amorphous In-Ga-Zn-O (In:Ga:Zn = 3:2:1), In atom (neighbours O at 2.13, 2.14, 2.15 and 2.21 Å; nearest metal Zn at 3.13 Å; 2.16 Å from the defect) with the most spin in its sphere at an O vacancy with one H 3.1 Å away (charge 0; as H on metal; the missing O was bonded to 2 In and 2 Ga; the metals nearest to the vacant site are Zn at 2.2 Å, In at 2.2 Å, In at 2.3 Å, In at 2.5 Å and Ga at 3.6 Å) by LAK on r²SCAN geometries (remark: a learned potential made the glass; it may ionize in a larger cell; this form is never the stable one in HSE06) → l = 0 component of the spin population in the atom's PAW augmentation sphere 0.117 electrons, p contribution to the atom's net spin in its projector augmented-wave (PAW) sphere 0.062 electrons, local d spin magnetization in the PAW sphere 0.004 electrons
amorphous In-Ga-Zn-O (In:Ga:Zn = 2:1:2), O atom (neighbours Zn at 1.91 Å (which has 3 O), In at 2.23 Å (6 O), In at 2.24 Å (6 O); 2.44 Å from the defect) at an O vacancy with one H 3.3 Å away (charge 0; as H on metal; the missing O was bonded to 1 In, 1 Ga and 1 Zn; the metals nearest to the vacant site are In at 1.7 Å, Zn at 2.1 Å, In at 2.2 Å, Ga at 3.4 Å and In at 3.5 Å) by LAK on r²SCAN geometries (remark: a learned potential made the glass; this form is never the stable one in HSE06) → l = 0 component of the spin population in the atom's PAW augmentation sphere 0.004 electrons, p contribution to the atom's net spin in its projector augmented-wave (PAW) sphere 0.052 electrons
amorphous In-Ga-Zn-O (In:Ga:Zn = 5:1:6), H atom (neighbours Zn at 1.73 Å (which has 3 O), In at 2.06 Å (5 O); nearest O at 2.51 and 2.67 Å) at an O vacancy holding one H (charge 0; as H on metal; the missing O was bonded to 2 In and 2 Zn; nearest metals Zn at 1.9 Å, In at 2.0 Å, In at 2.0 Å, Zn at 2.3 Å and Zn at 3.1 Å) by HSE06 on r²SCAN geometries (remark: a learned potential made the glass; it may ionize in a larger cell; this form is never the stable one in HSE06) → l = 0 component of the spin population in the atom's PAW augmentation sphere 0.023 electrons
amorphous In-Ga-Zn-O (In:Ga:Zn = 2:3:1), In atom (neighbours O at 2.13, 2.13, 2.15, 2.15, 2.24 and 2.44 Å; nearest metal Zn at 3.02 Å; 4.35 Å from the defect) at an O vacancy holding one H (charge 0; as H on metal; the missing O was bonded to 1 In, 1 Ga and 1 Zn; nearest metals Ga at 1.9 Å, Zn at 2.0 Å, In at 2.1 Å, In at 3.2 Å and In at 3.2 Å) by LAK on r²SCAN geometries (remark: a learned potential made the glass; it may ionize in a larger cell; this form is never the stable one in HSE06) → l = 0 component of the spin population in the atom's PAW augmentation sphere 0.005 electrons, p contribution to the atom's net spin in its projector augmented-wave (PAW) sphere 0.000 electrons, local d spin magnetization in the PAW sphere 0.001 electrons
amorphous In-Ga-Zn-O (In:Ga:Zn = 1:3:6), Zn atom (neighbours O at 1.94, 1.97, 1.98, 2.16 and 2.37 Å; nearest metal Zn at 2.91 Å; 4.36 Å from the defect) at an O vacancy holding one H (charge 0; as H on metal; the missing O was bonded to 1 In, 1 Ga and 2 Zn; nearest metals Ga at 1.9 Å, Zn at 2.0 Å, Zn at 2.3 Å, In at 2.8 Å and Ga at 3.6 Å) by r²SCAN (remark: a learned potential made the glass; it may ionize in a larger cell; this form is never the stable one in HSE06) → l = 0 component of the spin population in the atom's PAW augmentation sphere 0.005 electrons, p contribution to the atom's net spin in its projector augmented-wave (PAW) sphere 0.005 electrons, local d spin magnetization in the PAW sphere 0.002 electrons
amorphous In-Ga-Zn-O (In:Ga:Zn = 1:3:2), In atom (neighbours O at 2.09, 2.09, 2.15, 2.20 and 2.24 Å; nearest metal In at 3.26 Å; 4.94 Å from the defect) at an O vacancy holding one H (charge 0; as H on metal; the missing O was bonded to 1 In and 2 Ga; nearest metals Ga at 1.8 Å, Ga at 2.0 Å, In at 2.4 Å, Zn at 3.3 Å and In at 3.6 Å) by r²SCAN (remark: a learned potential made the glass; this form is never the stable one in HSE06) → l = 0 component of the spin population in the atom's PAW augmentation sphere 0.004 electrons, p contribution to the atom's net spin in its projector augmented-wave (PAW) sphere 0.000 electrons, local d spin magnetization in the PAW sphere 0.001 electrons
amorphous In-Ga-Zn-O (In:Ga:Zn = 1:1:2), Ga atom (neighbours O at 1.87, 1.91 and 1.91 Å; nearest metal Zn at 2.89 Å; 3.44 Å from the defect) with the most spin in its sphere at an O vacancy holding one H (charge 0; as H on metal; the missing O was bonded to 2 Ga and 1 Zn; nearest metals Ga at 1.5 Å, Zn at 2.0 Å, In at 3.0 Å, Zn at 3.2 Å and Zn at 3.3 Å) by r²SCAN (remark: a learned potential made the glass; this form is never the stable one in HSE06) → l = 0 component of the spin population in the atom's PAW augmentation sphere 0.167 electrons, p contribution to the atom's net spin in its projector augmented-wave (PAW) sphere 0.117 electrons, local d spin magnetization in the PAW sphere 0.004 electrons
amorphous indium gallium oxide with an atomic In:Ga ratio of 1:2, Ga atom (neighbours O at 1.85, 1.86, 1.87 and 2.06 Å; H at 1.89 Å; nearest metal Ga at 2.81 Å; 1.45 Å from the defect) at an O vacancy holding one H (charge 0; as H on metal; the missing O was bonded to 1 In and 3 Ga; nearest metals Ga at 1.4 Å, Ga at 2.2 Å, In at 2.3 Å, Ga at 2.7 Å and Ga at 3.3 Å) by HSE06 on r²SCAN geometries (remark: a learned potential made the glass; it may ionize in a larger cell; this form is never the stable one in HSE06) → l = 0 component of the spin population in the atom's PAW augmentation sphere 0.012 electrons, p contribution to the atom's net spin in its projector augmented-wave (PAW) sphere 0.017 electrons, local d spin magnetization in the PAW sphere 0.012 electrons